DFT results

## Pt4S3Se3Te2 in P1, Ga-for-Pt substitution (next to 5 S and 1 Se), 1 out of 8
r2SCAN+D3(BJ) results
ΔE_sub: -0.6 eV

## Ag2SnSSe2 in Cm, Cd substituting for Ag, 1 in 12
HSE results
remark: doubtful: it includes the strain energy of another functional's geometry
ΔE_sub: 0.0 eV

## ZrPdAs (zirconium palladium arsenide) in P63/mmc, Hf-for-Zr substitution (site 1 of 2), 1 out of 16
PET-OMat-S (machine-learned potential) results
ΔE_sub: 0.5 eV

## intermetallic MgLaPt in P4/nmm, Cd-for-Mg substitution, 1 out of 8
PET-OMat-S (machine-learned potential) results
ΔE_sub: 0.0 eV

## wurtzite cadmium sulfide in P63mc, Re-for-Cd substitution, 1 out of 18
r2SCAN+D3(BJ) results
remark: doubtful
ΔE_sub: 4.4 eV

## MoS2Se2W, As-for-S substitution (next to 2 Mo and 1 W) in a sheet, 1 out of 12
GGA-PBEsol results
ΔE_sub: 2.2 eV

## CrB-type scandium monosilicide, Ta-for-Sc substitution, 1 out of 14
r²SCAN results
ΔE_sub: 1.0 eV

## wadsleyite-type zinc silicate, Pb-for-Zn substitution (site 3 of 3), 1 out of 8
HSE results
ΔE_sub: 3.0 eV